When zinc incorporated on the gallium sublattice in β-Ga2O3 in C2/m (ground-state configuration in each charge state) is calculated with HSE06 (remark: the supercell may bias an open shell's anisotropy; not checked against measurements), the lowest eigenvalue of the elastic dipole tensor in charge state 0 (positive for lattice expansion) is 3.4 eV, the intermediate eigenvalue of the elastic dipole tensor in charge state 0 (positive for lattice expansion) is 4.8 eV and the highest principal component of the elastic dipole tensor, P_max (charge state 0, positive for expansion of the host) is 4.8 eV. We ran r²SCAN on the nitrogen–oxygen complex (N_i–O_i) in 4H-SiC (ground-state configuration in each charge state) (remark: not checked against measurements) and found that its lowest eigenvalue of the elastic dipole tensor in charge state +2, with the Fermi level at the VBM (positive for lattice expansion) is 12.0 eV, its middle eigenvalue of the elastic dipole tensor, charge state +2, EF at the valence band maximum (positive for lattice expansion) is 14.0 eV and its most positive principal value of the elastic dipole tensor for charge state +2, Fermi level pinned at the VBM (positive for an expansive defect) is 48.4 eV. When boron at an interstitial site in α-quartz SiO2 (ground-state configuration in each charge state) is calculated with HSE06 (remark: not checked against measurements), the lowest eigenvalue of the elastic dipole tensor in charge state +1, with the Fermi level at the VBM (positive for lattice expansion) is -12.3 eV, the middle eigenvalue of the elastic dipole tensor, charge state +1, EF at the valence band maximum (positive for lattice expansion) is 4.2 eV and the most positive principal value of the elastic dipole tensor for charge state +1, Fermi level pinned at the VBM (positive for an expansive defect) is 21.8 eV. When hydrogen at an interstitial site in corundum (Al2O3) (ground-state configuration in each charge state) is calculated with r²SCAN (remark: not checked against measurements), the lowest eigenvalue of the elastic dipole tensor in charge state -1, with the Fermi level at the VBM (positive for lattice expansion) is -6.5 eV, the middle eigenvalue of the elastic dipole tensor, charge state -1, EF at the valence band maximum (positive for lattice expansion) is 16.6 eV and the most positive principal value of the elastic dipole tensor for charge state -1, Fermi level pinned at the VBM (positive for an expansive defect) is 16.6 eV. When the chlorine–fluorine complex (Cl_O–F_O) in m-ZrO2 (ground-state configuration in each charge state) is calculated with DD-r²SCAN (remark: not checked against measurements), the lowest eigenvalue of the elastic dipole tensor in charge state 0 (positive for lattice expansion) is 3.1 eV, the intermediate eigenvalue of the elastic dipole tensor in charge state 0 (positive for lattice expansion) is 8.5 eV and the highest principal component of the elastic dipole tensor, P_max (charge state 0, positive for expansion of the host) is 18.4 eV. When nickel at an interstitial site in diamond cubic Si (ground-state configuration in each charge state) is calculated with r²SCAN, the lowest eigenvalue of the elastic dipole tensor in charge state 0 (positive for lattice expansion) is 1.9 eV, the intermediate eigenvalue of the elastic dipole tensor in charge state 0 (positive for lattice expansion) is 1.9 eV and the highest principal component of the elastic dipole tensor, P_max (charge state 0, positive for expansion of the host) is 4.0 eV. When tantalum incorporated on the aluminum sublattice in L12 Al3Sc is calculated with RPBE (remark: not checked against measurements), the algebraically smallest eigenvalue of Pij, the elastic dipole tensor (positive if the crystal expands) is 2.2 eV, the P2, elastic dipole tensor eigenvalue with P1 ≤ P2 ≤ P3 (positive for expansion) is 2.2 eV and the largest eigenvalue of the defect force-dipole tensor (positive when the defect expands the lattice) is 6.7 eV. We ran DD-r²SCAN on technetium incorporated on the gallium sublattice in hexagonal GaN (ground-state configuration in each charge state) (remark: not checked against measurements) and found that its lowest eigenvalue of the elastic dipole tensor in charge state 0 (positive for lattice expansion) is 3.1 eV, its intermediate eigenvalue of the elastic dipole tensor in charge state 0 (positive for lattice expansion) is 6.1 eV and its highest principal component of the elastic dipole tensor, P_max (charge state 0, positive for expansion of the host) is 6.1 eV. We ran r²SCAN on the vacancy–vacancy complex (v_O–v_O) in rhombohedral LaAlO3 in R-3c (ground-state configuration in each charge state) (remark: rough, as the host's stress is far from linear; not checked against measurements) and found that its lowest eigenvalue of the elastic dipole tensor in charge state 0 (positive for lattice expansion) is -4.6 eV, its intermediate eigenvalue of the elastic dipole tensor in charge state 0 (positive for lattice expansion) is -4.0 eV and its highest principal component of the elastic dipole tensor, P_max (charge state 0, positive for expansion of the host) is 0.7 eV. We ran DD-r²SCAN on boron incorporated on the arsenic sublattice in zinc-blende GaAs (ground-state configuration in each charge state) and found that its lowest eigenvalue of the elastic dipole tensor in charge state 0 (positive for lattice expansion) is -16.7 eV, its intermediate eigenvalue of the elastic dipole tensor in charge state 0 (positive for lattice expansion) is -4.4 eV and its highest principal component of the elastic dipole tensor, P_max (charge state 0, positive for expansion of the host) is -4.4 eV. When boron incorporated on the germanium sublattice in alpha-quartz GeO2 (ground-state configuration in each charge state) is calculated with HSE06 (remark: the supercell may bias an open shell's anisotropy; not checked against measurements), the lowest eigenvalue of the elastic dipole tensor in charge state 0 (positive for lattice expansion) is -5.2 eV, the intermediate eigenvalue of the elastic dipole tensor in charge state 0 (positive for lattice expansion) is -3.4 eV and the highest principal component of the elastic dipole tensor, P_max (charge state 0, positive for expansion of the host) is 1.9 eV. We ran r²SCAN on hydrogen at an interstitial site in anatase TiO2 in I41/amd (minimum-energy geometry along the jump path) (remark: a rival form or path lies close; not checked against measurements) and found that its lowest eigenvalue of the elastic dipole tensor in charge state +1, with the Fermi level at the VBM (positive for lattice expansion) is 2.3 eV, its middle eigenvalue of the elastic dipole tensor, charge state +1, EF at the valence band maximum (positive for lattice expansion) is 3.5 eV and its most positive principal value of the elastic dipole tensor for charge state +1, Fermi level pinned at the VBM (positive for an expansive defect) is 4.7 eV.